DFT results

We ran r²SCAN on CaCu2Sb2 (P4/nmm) and found that its mean interband ε2 from 800 to 2500 nm is 11.